First-principles data

W6Mo3Cr3C7N5 (P1, no. 1), (001) in-plane biaxial strain of +1% by PBEsol -> density of states within about 0.4 eV of the Fermi level 0.338 states/eV per atom, energy relative to the unstrained cell 4.574 meV/atom, mean in-plane stress, positive in tension 7.489 GPa
MnPd5Sb (P4/mmm, no. 123) by LDA -> elastic constant C13 158.7 GPa, elastic constant C33 234.8 GPa, elastic constant C44 92.48 GPa, largest spin moment on one atom 3.843 μB, magnetocrystalline anisotropy (positive for an easy axis) -0.002 meV/atom, magnetocrystalline anisotropy per volume (positive for an easy axis) -0.016 MJ/m³